MACE-MPA-0 (machine-learned potential) predicts that Zn3TeS2 [I212121] has a volume of 21.0 Å³ per atom.
PET-OMat-S (machine-learned potential) gives NiZnAl [Imma] (remark: without LO-TO splitting) a highest zone-center phonon frequency of 374 cm⁻¹.